DFT results

We ran r2SCAN on a Pt2P2HS2Cl(210) slab in Pc and found that its surface energy is 0.61 J/m^2.

When the (111) surface of TaW2B in Pmmn is calculated with r2SCAN, the surface energy is 3.45 J/m^2.

We ran r2SCAN+rVV10 on the (12-32) surface of ClO3F in R3m and found that its surface energy is 0.08 J/m^2.

When the (100) surface of Cs3Au7 in Cmmm is calculated with r2SCAN+rVV10, the surface energy is 0.56 J/m^2.

When the (210) surface of galena (PbS) in Fm-3m is calculated with r2SCAN+rVV10, the surface energy is 0.44 J/m^2.

We ran r2SCAN on a Zn8TeSe7(211) slab in F-43m (remark: may be polar) and found that its surface energy is 0.69 J/m^2.

We ran r2SCAN on a HfTaP2(10-10) slab in P63/mmc and found that its surface energy is 0.95 J/m^2.

We ran r2SCAN on a BePdSe2(001) slab in P42/mmc and found that its surface energy is 0.71 J/m^2.

When the (102) surface of AgAuIn2S4 in I-42m is calculated with r2SCAN+rVV10, the surface energy is 0.42 J/m^2.

We ran r2SCAN on the (001) surface of ScTi4C4O in P4/nmm and found that its surface energy is 0.75 J/m^2.

We ran r2SCAN on a BeTe(11-21) slab in P63mc (remark: may be polar) and found that its surface energy is 0.54 J/m^2.

We ran r2SCAN on a Ca6Sn2NCl(331) slab in Fm-3m and found that its surface energy is 0.78 J/m^2.

When a Re3Ni(221) slab in Pm-3m (spin-restricted) is calculated with r2SCAN, the surface energy is 3.07 J/m^2.

We ran r2SCAN on the (0001) surface of Ti2InC in P63/mmc and found that its surface energy is 1.89 J/m^2.

We ran r2SCAN on a Mg2GaAlO5(101) slab in Ima2 (remark: perhaps lowered by a distortion) and found that its surface energy is 1.55 J/m^2.

We ran r2SCAN on the (331) surface of PtSi2 in Fm-3m and found that its surface energy is 0.95 J/m^2.